Calculated properties

compound & space group & system & functional & result \\
\hline
Li2CrMn2As3 & R-3m & - & DFT (r2SCAN) & net moment 0.00 μB per atom \\
Lu$_{2}$CuO$_{4}$ & No. 64 & - & DFT (r2SCAN) & energy of formation -2.94 eV per atom \\
Pr$_{3}$Co$_{11}$B$_{4}$ & No. 191 & - & DFT (PBE) & bulk modulus 169 GPa \\
AuInGa & No. 129 & - & DFT (r2SCAN) & bulk modulus 77 GPa \\
Cs$_{3}$SrInPb$_{3}$ & No. 36 & - & hybrid DFT (HSE06) & calculated least direct gap 0.90 eV \\
rubidium calcium chloride & No. 62 & - & hybrid DFT (HSE06) & calculated least direct gap 6.86 eV \\
YNi2Ge2 & I4/mmm & compare: unasked & DFT (PBE) & band gap in PBE 0.00 eV \\
defect chalcopyrite zinc thiogallate & - & - & r2SCAN+rVV10 & calculated band gap 2.93 eV \\
beryllium titanate & No. 167 & - & DFT (PBE) & density 3.77 g/cm³; energy above competing phases 156 meV/atom; cohesive energy 6.45 eV/atom \\
HoMgIn & No. 189 & - & DFT (r2SCAN) & energy of formation -0.50 eV per atom \\
CrTi$_{2}$O$_{6}$ & No. 12 & - & r2SCAN+U+rVV10 & density 4.28 g/cm³; energy above competing phases 85 meV/atom \\
ThUC$_{3}$ & No. 199 & - & DFT (PBE) & net moment 0.00 μB per atom \\
ScMgGe & No. 189 & - & DFT (r2SCAN) & net moment 0.32 μB per atom \\
AgInTeSe & No. 24 & - & DFT (r2SCAN) & energy of formation -0.44 eV per atom \\
Rb2K3PuCl8 & C2/m & - & r2SCAN+rVV10 & calculated band gap 1.21 eV \\
hashemite (barium chromate) & - & - & r2SCAN+U & net moment 0.00 μB per atom \\